Calculations on MnGa₂TeO₈(010) (space group Cmmm, #65) (outermost layer 2 O, subsurface MnGa₂TeO₄) with r2SCAN+U yield a sphere-integrated magnetic moment of the topmost manganese atoms of 2.65 μ_B.
With r2SCAN meta-GGA, we obtain for double perovskite Sr₂CaReO₆(10-1) (outermost layer O, subsurface O and O) a sphere-integrated magnetic moment of the topmost rhenium atoms of 0.33 μ_B.
Calculations on FeNi(001) (space group C2/m, #12) (outermost layer Ni, subsurface Fe) with r2SCAN meta-GGA yield a sphere-integrated magnetic moment of the topmost nickel atoms of 0.93 μ_B and a sphere-integrated magnetic moment of the topmost iron atoms of 3.00 μ_B.
With r2SCAN meta-GGA, we obtain for Zr₃(AsO₄)₄(O₂)₂(1-11) (space group P-1, #2) (outermost layer O, subsurface 2 O (out of 3 O), O (out of 3 O) and As) a sphere-integrated magnetic moment of the topmost oxygen atoms of 0.00 μ_B.